| Crystal | Symmetry | System | Method | Result | expt. |
|---|---|---|---|---|---|
| orthorhombic cesium lead bromide | - | - | HSE | computed smallest direct gap 3.869 eV | - |
| RbSbTe2 | R-3m | - | HSE | mean electron mass 0.16 m_e | - |
| HgPb3Se3Te | R3m | at 6 GPa | r²SCAN | lowest optical phonon at the zone centre (negative if imaginary) 24.85 cm⁻¹ | - |
| Be2SnSiP4 | I-4 | +1% biaxial strain in the (001) plane | optB86b-vdW | energy relative to the unstrained cell 1.695 meV/atom; mean in-plane stress, positive in tension 1.485 GPa | - |
| LiTl2AlF6 | Fm-3m | - | r²SCAN | volume 13.5 Å³/atom | - |
| MgPt2Si2 | C2/m | - | SOGGA11 | density of states within about 0.2 eV of the Fermi level 0.283 states/eV per atom | - |
| Ga3Al3P5As | P3m1 | - | r²SCAN | lattice constant a 3.878 Å; lattice constant c 19.16 Å; density 3.459 g/cm³; mean distance to the nearest neighbour 2.376 Å | - |
| BaSO4 (barium sulfate) | Cmcm | - | GGA-PBEsol | lowest optical phonon at the zone centre (negative if imaginary) 31.56 cm⁻¹; mean electronic relative permittivity 2.617; long-wavelength refractive index (mean over directions) 1.618 | BaSO4 (baryte, Pnma): refractive index 1.648 (at 589.3 nm, birefringent) |